Compound & Symmetry & Theory & Result \\
\hline
O8 Sn1 Sr2 Ti2 & C2/m & AM05 & computed VBM–CBM gap 2.9 eV \\
Nb1 Sb1 Ti1 & I4mm & MS0 & average DOS within approximately ±0.2 eV of the Fermi level 0.568 states/eV per atom; average Fermi velocity 3.740 10⁵ m/s \\